Calculated properties

Within optB88-vdW//rev-vdW-DF2, the reaction Sc(cyclo[C(CH2)CHCHCHCH])* → Sc* + cyclo[C(CH2)CHCHCHCH]* on Al/Sc-terminated Al3Sc(111) precovered with 12.1 N per nm² (1.16 nm² cell) (remark: this method puts whole depositions too far uphill; the surface itself rearranges; the layer rearranges into a lower form than its reference; the layer rearranges into a higher form than its reference, and a lower one may exist; the layer has a lower arrangement that the search missed; may include a further rebuilding of the surface) is found to have a reaction energy (each species adsorbed separately) of 0.00 eV. the aqueous Ga(OH)2(H2O)-OGa(OH)2(H2O) + H2PO4⁻ reaction (Ga–O cleavage, Ga2O3 cluster model) (3 further explicit waters, etchant at 1 mol/L, a path on which the metal first binds the new group) was studied in B3LYP-D4/C-PCM (remark: this method missed its lab check; the metal has fewer neighbors than in many solids, so may react far more easily than its film; the metal may hold too few waters; ωB97M-V's barriers on metals are below measured ones; forms with a further bridge, which can be much lower, were left out), where its Gibbs energy rise at 25 °C (between the two points that set ωB97M-V's barrier) equals 26.7 kJ/mol. F_i in theta-alumina (in the lowest form on its migration path) was studied in PBEsol (remark: not checked against measurements), where its lowest principal value of the elastic dipole (positive if it expands the crystal) (charge -1, Fermi level at the valence band top) equals 8.0 eV, its middle principal value of the elastic dipole (positive if it expands the crystal) (charge -1, Fermi level at the valence band top) equals 11.0 eV and its highest principal value of the elastic dipole (positive if it expands the crystal) (charge -1, Fermi level at the valence band top) equals 16.4 eV. acetic acid adsorbed on bare Si(100), with buckled dimers (p(2×2)) (coverage 0.85 per nm², intact) was studied in r2SCAN+rVV10, where its deformation energy of the surface equals 0.33 eV, its deformation energy of the adsorbate equals 2.81 eV, its interaction energy of the deformed adsorbate and surface equals -4.74 eV and its nonlocal dispersion term of the adsorption energy equals -0.22 eV. An O atom (neighbours Ga at 1.91 Å (which has 4 O), Zn at 2.01 Å (4 O), In at 2.26 Å (5 O), In at 2.28 Å (5 O); 2.14 Å from the defect) at an O vacancy (charge +2; the missing O was bonded to 1 In, 1 Ga and 2 Zn; nearest metals Zn at 2.0 Å, Ga at 2.1 Å, In at 2.3 Å, Zn at 2.8 Å and Zn at 3.0 Å) in amorphous indium gallium zinc oxide with an atomic ratio of In:Ga:Zn = 5:1:6 was studied in LAK on r2SCAN geometries (remark: such values missed their lab check; a learned potential made the glass), where its quadrupole coupling C_Q of ¹⁷O equals -2.07 MHz and its field-gradient asymmetry η equals 0.21. A Mo atom (in F4Mo; bonded to 4 F, and to W of the surface) of reacted MoF6 (split into F4Mo (on W) and 2 × F (on W)) on bare (110)-oriented tungsten surface (coverage 0.88 per nm²) was studied in r2SCAN+rVV10 (remark: other products may be lower), where its shortest bond length Mo-F equals 1.88 Å, its longest bond length Mo-F equals 2.05 Å, its bond length Mo-W (to the surface) equals 2.49 Å and its height above the adsorbate-free surface's top heavy atom equals 2.1 Å. the Y-Au compound YAu (Cmcm) (axes a < c < b) was studied in RPBE, where its lattice constant a equals 3.797 Å, its lattice constant b equals 11.092 Å and its lattice constant c equals 4.723 Å. A Zn atom (bonded to 4 O; 3.75 Å from the defect) at an O vacancy (charge +2; the missing O was bonded to 1 Ga and 3 Zn; nearest metals Zn at 2.1 Å, Ga at 2.3 Å, Zn at 2.5 Å, Zn at 2.6 Å and Zn at 3.1 Å) in amorphous indium gallium zinc oxide with an atomic ratio of In:Ga:Zn = 1:3:6 was studied in HSE06 on r2SCAN geometries (remark: such values missed their lab check; a learned potential made the glass; includes a lasting rearrangement of the glass), where its quadrupole coupling C_Q of ⁶⁷Zn equals 33.2 MHz. Within ωB97M-V/SMD//B3LYP-D4 with no outer waters, the aqueous conversion of [MoO2(C3H4O3)(OH)(H2O)]⁻ (distorted octahedral, singlet, ligand bound by 1 alcohol O and 1 carboxyl O) to [MoO2(C3H4O3)(OH)]⁻ (trigonal bipyramidal, singlet, ligand bound by 1 alcohol O and 1 carboxyl O) (balanced by liquid water; ligand, in any protonation state: L-lactate) (remark: not checked against measurements) is found to have a standard Gibbs energy change at 25 °C of -2.9 kJ/mol. Within HSE06 on r2SCAN geometries, Ta-doped InGaZnO4 (R3m, 25% of Ga sites substituted, 3.1×10²¹ cm⁻³) (crystal with Ga and Zn in separate layers, periodic array of neutral dopants, at the undoped r2SCAN lattice, no spin-orbit coupling) (remark: not checked against measurements; dopant states pin the Fermi level, so the carrier count is an estimate) is found to have a share of the conduction band edge on Ta of 2.3 % and a spin splitting of the conduction band edge (minority minus majority) of -0.019 eV. the gas-phase reaction SbMe2(vinyl) → SbMe2 + vinyl was studied in CCSD(T)//PBE0-D3(BJ) (remark: not checked against measurements), where its bond dissociation enthalpy at 298 K equals 282.8 kJ/mol. Ta(NH)Br4* isomerization to Ta(HBr)NBr3* on ε-TaN(10-11) (N termination) was studied in optB88-vdW//rev-vdW-DF2 (remark: this method puts whole depositions too far uphill), where its reaction energy (each species adsorbed separately) equals 1.51 eV. the gas-phase dissociative ionization e⁻ + YI2(OH) → YI(OH) + I⁺ + 2 e⁻ was studied in r2SCAN-D4//ωB97X-D3(BJ) (remark: not checked against measurements; includes a large, rough spin-orbit shift), where its thermochemical threshold energy at 0 K equals 14.30 eV. wurtzite-structure GaN with 16.7% of its cation sites occupied by B ((0001) film at +2% biaxial strain, one quasi-random Ga40B8N48 cell) was studied in r2SCAN+rVV10 (remark: not checked against measurements), where its static permittivity perpendicular to c (at fixed strain) equals 10.75 and its static permittivity along c (at fixed strain) equals 11.06. Within optB88-vdW//rev-vdW-DF2, SiH2Cl2 adsorbed on Ni-terminated δ-Ni2Si(100) (axes b < a < c) precovered with 2.9 CH2CHCH2 per nm² (1.05 nm² cell) (remark: the same calculation in rev-vdW-DF2 missed its lab check on clean surfaces; the layer rearranges into a higher form than its reference, and a lower one may exist) is found to have an adsorption energy (negative if bound) of -1.20 eV. the gas-phase reaction Y(Me-amd)3 → Y(Me-amd)2 + Me-amd (Me-amd: N,N'-dimethylacetamidinato) was studied in a collision-limit estimate on ωB97M(2)//PBE0-D3(BJ) (remark: not checked against measurements), where its log10 of an upper bound on the high-pressure rate constant in s⁻¹ (200 °C) equals -33.0, its log10 of an upper bound on the high-pressure rate constant in s⁻¹ (300 °C) equals -23.7 and its log10 of an upper bound on the high-pressure rate constant in s⁻¹ (400 °C) equals -17.2. The reaction SiMe3(NMe2) → SiMe3* + NMe2* (with further changes of bonds; SiMe3(NMe2) = (dimethylamino)trimethylsilane) on amorphous HfO2 with 6.7 OH per nm² (1.19 nm² cell, gas at 10 Pa) was studied in transition-state theory on ωB97M-V//r2SCAN+rVV10 (remark: r2SCAN+rVV10 missed its lab check on sticking probabilities; one patch of a glass that a learned potential made; other bonds change too; the product can fall back, so it assumes a further step that takes 1 s; with estimated vibrations), where its log10 of the net rate per site in s⁻¹, ignoring competing reactions (150 °C) equals -6.8, its log10 of the net rate per site in s⁻¹, ignoring competing reactions (250 °C) equals -6.1, its log10 of the net rate per site in s⁻¹, ignoring competing reactions (350 °C) equals -5.8 and its log10 of the net rate per site in s⁻¹, ignoring competing reactions (450 °C) equals -6.9. the 8-formula-unit anatase TiO2 cell containing 1 In_Ti and 1 Cl_O (lowest arrangement found, stress-free, space group P1, the ideal anatase cell's axes a ≤ b) was studied in LDA (remark: not checked against measurements; functionals give different forms of the anatase cell; functionals disagree on how polar it is; one mode may be slightly unstable; includes local shifts around the defects), where its mean polar displacement of Ti along a equals 0.061 Å, its mean polar displacement of Ti along b equals 0.039 Å and its mean polar displacement of Ti along c equals 0.009 Å. Mg-substituted rutile TiO2 (8-f.u. supercell, 1 Mg_Ti, 1 oxygen vacancy) (lowest arrangement found, (101) film clamped to the lattice of SnO2, space group P1, the ideal rutile cell's axes, single domain at 0 K and fixed strain) was studied in r2SCAN+rVV10 with PBEsol's Born charges and ε∞ (remark: this method missed its lab check; for one orientation of the dopants; the cell is polar, so this may be a frozen ferroelectric's response; undoped rutile TiO2 comes out much too soft), where its permittivity between fields of ±1 MV/cm (normal to the film) equals 87.0, its polarization induced by 1 MV/cm (normal to the film, in the stiffer sense) equals 6.55 μC/cm² and its energy density stored at 1 MV/cm (normal to the film, in the stiffer sense) equals 3.10 J/cm³. Within DD-PBE0 on HSE06 geometries, Zn on Si's site in 4H-SiC (P63mc) (4H polytype, charge 0, spin 1, on the hexagonal site of Si, about Cs symmetry, nucleus: C with 3 Si at 1.85 to 1.87 Å and 1 Zn at 2.12 Å, with the most spin) is found to have an isotropic ¹³C hyperfine coupling a of 17.4 MHz, an axial ¹³C hyperfine coupling b (A∥ = a + 2b) of 18.2 MHz and a net spin on the atom (in its Voronoi cell) of 0.399 electrons. Within PBEsol ΔSCF on HSE06 geometries, an O atom (bonded to 2 Ge at 1.76 Å with an angle of 143°; 1.7 Å into the Ge from the interface) in a stack of GeO2 on Ge(001) (model 2) (remark: atoms' shifts narrowly missed their lab check; one small model of the interface; includes this model's interface dipole) is found to have a core-level O 1s binding-energy shift (relative to the mean line inside the amorphous GeO2) of -1.13 eV, an initial-state part of the O 1s shift (relative to the mean line inside the amorphous GeO2) of -0.07 eV and a final-state (screening) part of the O 1s shift (relative to the mean line inside the amorphous GeO2) of -1.06 eV. Ta_La in A-lanthanum oxide was studied in HSE06 (remark: spin-orbit coupling matters here, and is left out; less sure for a partly filled d or f shell; r2SCAN misplaces the host's 4f levels; a charge may not be stable; the host's gap may be too narrow), where its transition level above valence band (-2/-3) equals 4.78 eV, its transition level below conduction band (-2/-3) equals 0.50 eV, its transition level above valence band (-3/-4) equals 4.88 eV and its transition level below conduction band (-3/-4) equals 0.39 eV. Within LC-ωPBE-D3(BJ)/SMD//B3LYP-D4, the Zn-O cleavage step in wet etching of In, Ga, Zn or Sn oxide (e.g. IGZO or ITO) with aqueous HCl (cluster model Zn(OH)(H2O)2-OIn(OH)2(H2O)) (3 further explicit waters, etchant at 1 mol/L, its parts already together, a path on which the metal first binds the new group) (remark: this method missed its lab check; the metal has fewer neighbors than in many solids, so may react far more easily than its film; the metal may hold too few waters; ωB97M-V's barriers on metals are below measured ones; forms with a further bridge, which can be much lower, were left out) is found to have a Gibbs energy barrier at 25 °C (largest rise from the reactants or any minimum reached first) of 30.1 kJ/mol and a log10 of the Eyring rate per bond in s⁻¹ (25 °C, 1 mol/L of preassociated etchant) of 7.5. Within r2SCAN+rVV10, single Ni atom on freestanding monolayer 1H-WSe2 with an O_Se substitutional defect in the upper face (where it lands from above, in a periodic sheet of 81 atoms) is found to have a highest filled level relative to the vacuum (on the atom's side) of -4.89 eV and a lowest empty level relative to the vacuum (on the atom's side) of -3.60 eV. Mo solute in zirconium (P6_3/mmc) was studied in PBEsol on r2SCAN geometries (remark: the same calculation in r2SCAN missed its lab check on differences between solutes; this route is in doubt), where its equilibrium activation energy of diffusion by vacancies, from its most stable site equals 2.60 eV. Diffusion of the C_N-V_N complex in rock-salt zirconium nitride (Fm-3m) (path: the lowest for long-range travel) was studied in r2SCAN (remark: not checked against measurements), where its migration barrier equals 4.74 eV. Within CCSD(T)//ωB97X-D3(BJ), the dissociative attachment of a free electron to CH3Cl (gas phase, products CH2Cl⁻ and H) (remark: not checked against measurements) is found to have a thermochemical threshold energy at 0 K of 3.55 eV. Within transition-state theory on RPBE//r2SCAN+rVV10, the reaction BH* → B* + H* (decomposition of an adsorbed fragment; the group's H moves to a surface Ge atom that is two bonds from its site) bridging the two atoms of one dimer (Ge and Ge) on otherwise adsorbate-free Ge(001)-(2×1) (2.56 nm² cell) (remark: r2SCAN+rVV10 missed its lab check on barriers) is found to have a log10 of the rate constant of crossing the barrier in s⁻¹ (300 °C) of -0.8, a log10 of the rate constant of crossing the barrier in s⁻¹ (400 °C) of 1.3 and a log10 of the rate constant of crossing the barrier in s⁻¹ (500 °C) of 2.9. Within PBEsol ΔSCF on r2SCAN+rVV10 geometries, a surface O atom (bonded to Si, and to Hf of the adsorbate; level with the adsorbate-free surface's top heavy atom) beside the adsorbed product of the step O-Hf(MeCp)2(OMe)* + O3 → O-Hf(MeCp)(OMe)(MeCpO3)* (earlier: Hf(MeCp)2Me(OMe) binds at O-H and loses Me as CH4) on (101)-oriented α-cristobalite SiO2 with a single-silanol surface concentration of 4.9 × 10¹⁴ cm⁻² (coverage 0.61 per nm²) (remark: its lab check passed, but had no case like this; the product may have lower forms) is found to have a core-level O 1s binding energy (from the vacuum level of the adsorbate-free surface, calibrated to one measured line) of 536.72 eV and a core-level O 1s binding-energy shift (relative to the substrate's own line) of -1.22 eV. N on O's site in tetragonal PbTiO3 (P4mm) (on the 2c site with 2 Ti neighbours at a mean 1.97 Å) was studied in DD-RSH-CAM (remark: this method missed its lab check), where its highest stable charge equals 3 e and its lowest stable charge equals -1 e. Within HSE06 on r2SCAN geometries (VASP), Sb_Ga at the (110) APB in gallium phosphide (F-43m) (after sliding sideways from the ideal structure, charge 0) (remark: not checked against measurements; the reference site may not be converged) is found to have a segregation energy (on the site nearest the fault plane, negative if bound) of -0.831 eV. Within harmonic transition-state theory on RPBE//rev-vdW-DF2, the reaction CH3CHCH2* → CH3CHCH* + H* on Ni(111) is found to have a log10 of the forward rate constant in s⁻¹ (200 °C) of 8.0, a log10 of the forward rate constant in s⁻¹ (300 °C) of 8.9, a log10 of the forward rate constant in s⁻¹ (400 °C) of 9.6, a log10 of the backward rate constant in s⁻¹ (300 °C, per site at unit coverages) of 8.0 and a log10 of the reaction probability per collision from the gas (300 °C) of -8.2.